DFT-HSE06 predicts that regular silicon-oxygen bond near the interface of amorphous Y2O3 on amorphous SiO2 (0.7 Å into the amorphous SiO2 from interface 1, total charge 0, reaction: Si-O + H2 → Si-H + H-O) (remark: one path at one site in one model; may include a change elsewhere in the stack; not checked against measurements) has a ΔEIS vs. neutral site + H2(g) of 0.43 eV, an energy of the transition state with respect to the neutral site plus free H2 of 1.78 eV and a final-state energy relative to the isolated neutral site and gas-phase H2 of 0.27 eV. r²SCAN+rVV10 predicts that a regular Al-O bond near the interface of Al2O3 on Si(001) (1.8 Å into the amorphous Al2O3 from interface 1, the upper (001) face of Si against Al2O3, total charge 0, reaction: Al-O + H2 → Al-H + H-O) (remark: one path at one site in one model; not checked against measurements) has a ΔEIS vs. neutral site + H2(g) of 0.02 eV, an energy of the transition state with respect to the neutral site plus free H2 of 1.46 eV and a final-state energy relative to the isolated neutral site and gas-phase H2 of 1.01 eV. DFT-r2SCAN gives vacant O site near the boundary between non-crystalline HfO2 and non-crystalline SiO2 (model 2) (1.8 Å into the amorphous HfO2 from interface 1, total charge 0, reaction: among the atoms of the O vacancy + H2, a step that breaks Hf-O, Hf-O, Hf-H, Hf-H, Hf-O and Hf-O and forms Hf-H, Hf-H, Hf-O and Hf-H) (remark: one path at one site in one model; not checked against measurements) a ΔEIS vs. neutral site + H2(g) of -1.02 eV and a final-state energy relative to the isolated neutral site and gas-phase H2 of -1.77 eV. DFT-r2SCAN predicts that an O vacancy near the SiO2 interface on the polar faces of 4H-SiC (model 3) (1.9 Å into the amorphous SiO2 from interface 1, the Si face, (0001), of 4H-SiC against SiO2, total charge 0, reaction: Si-Si + H2 → Si-H + H-Si) (remark: one path at one site in one model; the reactants have a lower arrangement; not checked against measurements) has a ΔEIS vs. neutral site + H2(g) of 0.05 eV. DFT-HSE06 predicts that near-interfacial V_O in an amorphous ZrO2/Al2O3 bilayer, both layers amorphous (5.4 Å into the amorphous ZrO2 from interface 1, total charge 0, reaction: the O vacancy + H2 → 2 H on its cations) (remark: one path at one site in one model; the start was held apart, and is no minimum; the H2 is bound to the site; not checked against measurements) has a ΔEIS vs. neutral site + H2(g) of 0.13 eV. r²SCAN+rVV10 gives regular aluminum-oxygen bond near the interface of amorphous Al2O3 on amorphous SiO2 (0.1 Å into the amorphous Al2O3 from interface 2, total charge 0, reaction: Al-O + H2 → Al-H + H-O) (remark: one path at one site in one model; the bonds that change differ from those named; not checked against measurements) a ΔEIS vs. neutral site + H2(g) of 0.38 eV and a final-state energy relative to the isolated neutral site and gas-phase H2 of 1.28 eV. DFT-r2SCAN predicts that a vacant O site near the interface of SiO2 on both polar faces of GaN (6.1 Å into the amorphous SiO2 from interface 1, the Ga face, (0001), of GaN against SiO2, total charge 0, reaction: Si-Si + H2 → Si-H + H-Si) (remark: one path at one site in one model; may include a change elsewhere in the stack; not checked against measurements) has a ΔEIS vs. neutral site + H2(g) of 0.04 eV, an energy of the transition state with respect to the neutral site plus free H2 of 2.04 eV and a final-state energy relative to the isolated neutral site and gas-phase H2 of -1.74 eV. DFT-r2SCAN gives an O vacancy near the interface of Al2SiO5 on GaN(0001) (2.4 Å into the amorphous Al2SiO5 from interface 1, the Ga face, (0001), of GaN against Al2SiO5, total charge 0, reaction: Si-Si + H2 → Si-H + H-Si) (remark: one path at one site in one model; the reactants have a lower arrangement; not checked against measurements) a ΔEIS vs. neutral site + H2(g) of 1.14 eV. HISS gives V_O near the a-HfO2/1L-WS2 interface (6.1 Å into the amorphous HfO2 from interface 1, total charge 0, reaction: the O vacancy + H2 → 2 H on its cations) (remark: one path at one site in one model; the H2 is bound to the site; not checked against measurements) a ΔEIS vs. neutral site + H2(g) of 0.32 eV, an energy of the transition state with respect to the neutral site plus free H2 of 0.48 eV and a final-state energy relative to the isolated neutral site and gas-phase H2 of -1.42 eV.